First-principles data

| Formula | Symmetry | Method | Remark | Enthalpy of formation [eV per atom] |
|---|---|---|---|---|
| PtBrCl2 | C2/c | PET-OMat-S+D3(BJ) (machine-learned potential) | - | -0.61 |
| HfRhScZn | P4mm, tetragonal | optPBE-vdW | doubtful: it includes the strain energy of another functional's geometry | -0.62 |